Calculated properties

- aqueous [Ni(C5H10NO2S)(H2O)3]⁺ ion, octahedral, triplet, ligand bound by 1 amine N, 1 carboxyl O and 1 thioether S; ligand, in any protonation state: L-methioninate: B3LYP-D4/C-PCM with no outer waters highest vibrational wavenumber in the harmonic approximation 3830 cm-1
- [ZrF(OH)(H2O)6]²⁺(aq), trigonal dodecahedral, S = 0: B3LYP-D4/C-PCM with no outer waters highest vibrational wavenumber in the harmonic approximation 3822 cm-1
- aqueous [ReO3(O2)]⁻, roughly trigonal bipyramidal, singlet, ligand bound by 2 O; ligand, in any protonation state: peroxide: B3LYP-D4/C-PCM with no outer waters highest vibrational wavenumber in the harmonic approximation 986 cm-1
- [MnCl(OH)(H2O)4](aq), sextet state, octahedral geometry: B3LYP-D4/C-PCM with no outer waters (remark: a structure keeps a stray imaginary mode) highest vibrational wavenumber in the harmonic approximation 3831 cm-1